{"compound": "PuCl2F", "space_group": "R3m, #160", "method": "r2SCAN+rVV10", "magnetic moment per atom [Bohr magnetons per atom]": 1.25}
{"compound": "HfTi2V", "space_group": "P4/mmm, #123", "method": "r²SCAN", "magnetic moment per atom [Bohr magnetons per atom]": 0.00}
{"compound": "La5Ga2Bi2", "space_group": "Cmce, #64", "method": "r2SCAN+rVV10", "magnetic moment per atom [Bohr magnetons per atom]": 0.12}
{"compound": "Tl3ScPa2Te6", "space_group": "C2/m, #12", "method": "r2SCAN+rVV10", "magnetic moment per atom [Bohr magnetons per atom]": 0.33}